We ran HSE06-D3//r2SCAN+rVV10 on SiH2I2 on fluorinated bixbyite In2O3(111) (3.4 bridging F/nm²) (molecular adsorbate, areal density 0.56 nm⁻²) (remark: not checked against measurements; partly dissociated, with a bond stretched by over 18%; at best metastable, as a reacted form is lower in r2SCAN+rVV10; a bond of the surface opens) and found that its binding energy to the surface (negative if bound) is -2.16 eV.
We ran r2SCAN+rVV10 on SiH2Cl2 adsorbed on Ge(110), with one H on each top Ge atom (coverage 0.74 per nm², intact) (remark: not checked against measurements) and found that its binding energy to the surface (negative if bound) is -0.27 eV.
We ran rev-vdW-DF2 on the Al(N(CH3)2)2F surface species on the (Al,Ru)-terminated RuAl(110) facet (remark: this method missed its lab check) and found that its ΔE_ads (negative for stable adsorption) is -2.89 eV and its reaction energy of formation from solid aluminum and the gases CH4, NH3, HF and H2 is -0.91 eV.
We ran rev-vdW-DF2 on Al(CH3)3 adsorbed on Rh(111) precovered with 2.5 Me-amd per nm² (1.57 nm² cell, Me-amd: N,N'-dimethylacetamidinate) (remark: this method missed its lab check on clean surfaces; an adsorbed state may be short-lived) and found that its ΔE_ads (negative for stable adsorption) is -1.55 eV.
We ran r2SCAN+rVV10//rev-vdW-DF2 on SiHI3 adsorbed on Co/Si-terminated CoSi2(110) (remark: the same calculation in rev-vdW-DF2 missed its lab check; some starts fell apart, so it may be short-lived) and found that its ΔE_ads (negative for stable adsorption) is -1.22 eV and its formation energy referenced to gas-phase HI, SiH4 and H2 is -3.32 eV.
When WF6 on GaAs(100)(2×2) terminated by As dimers carrying one H per dimer (molecular adsorbate, areal density 0.78 nm⁻²) is calculated with ωB97M-V//r2SCAN+rVV10 (remark: not checked against measurements), the binding energy to the surface (negative if bound) is -0.38 eV.
We ran ωB97M-V//r2SCAN+rVV10 on NO adsorbed on Si0.5Ge0.5(100), with OH on each dimer's Si and H on its Ge, on alternate sides of the row (coverage 0.82 per nm², intact) (remark: not checked against measurements; one random arrangement of the alloy; at best metastable, as a reacted form is lower in r2SCAN+rVV10) and found that its binding energy to the surface (negative if bound) is -0.07 eV.
When atomic fluorine adsorbed on the Al-terminated (110) surface of Al3Ta with 2.9 preadsorbed C2H5 per nm² (A = 1.4 nm²) is calculated with optB88-vdW//rev-vdW-DF2 (remark: the same calculation in rev-vdW-DF2 missed its lab check on clean surfaces), the ΔE_ads (negative for stable adsorption) is -5.44 eV and the ΔΔE_ads vs. clean surface (positive = weaker binding) is 0.15 eV.
We ran optB88-vdW//rev-vdW-DF2 on TiCpCl3 adsorbed on Si/Ti-terminated C54-TiSi2(131) (axes a < b < c) (remark: the same calculation in rev-vdW-DF2 missed its lab check; some starts fell apart, so it may be short-lived) and found that its ΔE_ads (negative for stable adsorption) is -2.86 eV and its E_form using solid Ti and CH4, HCl and H2 gases as references is -1.96 eV.
We ran RPBE//rev-vdW-DF2 on Al(CH3)3 adsorbed on Al-terminated γ-TiAl(110) precovered with 4.4 N(CH3)2 per nm² (1.37 nm² cell) (remark: the same calculation in rev-vdW-DF2 missed its lab check on clean surfaces; an adsorbed state may be short-lived; it may split as it lands) and found that its ΔE_ads (negative for stable adsorption) is 0.18 eV.
When IrF6 adsorbed on Si-terminated IrSi(011) (axes b < a < c) precovered with 7.6 I per nm² (A = 1.57 nm²) is calculated with RPBE//rev-vdW-DF2 (remark: the same calculation in rev-vdW-DF2 missed its lab check on clean surfaces; the layer rearranges into a higher form than its reference, and a lower one may exist), the ΔE_ads (negative for stable adsorption) is -0.46 eV.
We ran optB88-vdW//rev-vdW-DF2 on Ru(CO)5 adsorbed on Ru(0001) with an O precoverage of 5.0 nm⁻² (A = 1.59 nm²) (remark: the same calculation in rev-vdW-DF2 missed its lab check on clean surfaces; a ligand is bound by another atom than usual; an adsorbed state may be short-lived) and found that its ΔE_ads (negative for stable adsorption) is -3.41 eV.
When SiHCl3 adsorbed on Si-terminated Mo3Si(110) precovered with 17.7 Mo per nm² (A = 1.35 nm²) is calculated with rev-vdW-DF2 (remark: this method missed its lab check on clean surfaces; an adsorbed state may be short-lived; it may split as it lands), the ΔE_ads (negative for stable adsorption) is -1.23 eV and the ΔΔE_ads vs. clean surface (positive = weaker binding) is -0.74 eV.
We ran RPBE-D3//r2SCAN+rVV10 on BF3 on fluorinated anatase TiO2(101) (5.2 terminal and 5.2 bridging F per nm²) (molecular adsorbate, areal density 0.86 nm⁻²) (remark: not checked against measurements) and found that its binding energy to the surface (negative if bound) is -0.15 eV.
When Cu(P(CH3)3)(acac) adsorbed on Al-terminated θ-CuAl2(001) precovered with 5.5 CH3 per nm² (1.83 nm² cell, acac: acetylacetonate) is calculated with rev-vdW-DF2 (remark: this method missed its lab check on clean surfaces; the surface itself rearranges; the layer rearranges into a higher form than its reference, and a lower one may exist; it may split as it lands), the ΔE_ads (negative for stable adsorption) is -2.88 eV.
We ran rev-vdW-DF2 on Si2H6 adsorbed on (111)-oriented, Ni/Si-terminated NiSi after prior adsorption of 8.6 CO per nm² (A = 1.16 nm²) (remark: this method missed its lab check on clean surfaces; the surface itself rearranges) and found that its ΔE_ads (negative for stable adsorption) is -0.34 eV.